When a single Ag adatom at a close-packed step of Ta(110) is calculated with transition-state theory on r2SCAN+rVV10 with PBEsol's prefactor (remark: this method missed its lab check on barriers; the program warned about an electronic state; the slab's magnetism may be an artefact), the k_terrace per path for hopping (T = 25 °C) is 9.6e+06 s⁻¹, the k_terrace per path for hopping (T = 100 °C) is 9.9e+07 s⁻¹, the k_terrace per path for hopping (T = 250 °C) is 1.4e+09 s⁻¹ and the k_terrace per path for hopping (T = 400 °C) is 6.3e+09 s⁻¹.
We ran transition-state theory on r2SCAN+rVV10 with PBEsol's prefactor on a single Ag adatom at a close-packed step of Rh(100) (remark: this method missed its lab check on barriers; the program warned about an electronic state; the slab's magnetism may be an artefact) and found that its k_terrace per path for hopping (T = 25 °C) is 17000 s⁻¹, its k_terrace per path for hopping (T = 100 °C) is 750000 s⁻¹, its k_terrace per path for hopping (T = 250 °C) is 5.5e+07 s⁻¹ and its k_terrace per path for hopping (T = 400 °C) is 6e+08 s⁻¹.
We ran transition-state theory on r2SCAN+rVV10 on a lone Co adatom at a square-microfaceted A step on Mg(0001) (remark: this method missed its lab check on barriers; the adatom is metastable, as it's lower once it enters or rearranges the surface; only a scale, as the barrier is under 3 kT) and found that its k_terrace per path for hopping (T = 100 °C) is 1.2e+11 s⁻¹, its k_terrace per path for hopping (T = 250 °C) is 2.6e+11 s⁻¹ and its k_terrace per path for hopping (T = 400 °C) is 4e+11 s⁻¹.
When a lone Bi adatom at a square-microfaceted A step on Ru(0001) is calculated with transition-state theory on RPBE with PBEsol's prefactor (remark: the same calculation in r2SCAN+rVV10 missed its lab check on barriers), the k_terrace per path for hopping (T = 25 °C) is 8.2e+09 s⁻¹ and the k_terrace per path for hopping (T = 100 °C) is 2.2e+10 s⁻¹.
When a single Pd adatom at a B step (with a triangular microfacet) of Hf(0001) is calculated with transition-state theory on PBEsol (remark: the same calculation in r2SCAN+rVV10 missed its lab check on barriers), the k_terrace per path for hopping (T = 25 °C) is 1.4e+08 s⁻¹, the k_terrace per path for hopping (T = 100 °C) is 9.7e+08 s⁻¹, the k_terrace per path for hopping (T = 250 °C) is 8.9e+09 s⁻¹ and the k_terrace per path for hopping (T = 400 °C) is 3e+10 s⁻¹.
When a lone Mn adatom at a square-microfaceted A step on Pt(111) is calculated with transition-state theory on PBEsol (remark: the same calculation in r2SCAN+rVV10 missed its lab check on barriers), the k_terrace per path for hopping (T = 25 °C) is 4.5e+09 s⁻¹, the k_terrace per path for hopping (T = 100 °C) is 1.6e+10 s⁻¹ and the k_terrace per path for hopping (T = 250 °C) is 6.8e+10 s⁻¹.
We ran transition-state theory on RPBE with PBEsol's prefactor on an isolated Sn atom adsorbed at the B-type ledge of Ti(0001) (triangular microfacet geometry) (remark: the same calculation in r2SCAN+rVV10 missed its lab check on barriers; the adatom is metastable, as it's lower once it enters or rearranges the surface; only a scale, as the barrier is under 3 kT) and found that its k_terrace per path for hopping (T = 250 °C) is 1.7e+11 s⁻¹ and its k_terrace per path for hopping (T = 400 °C) is 2.9e+11 s⁻¹.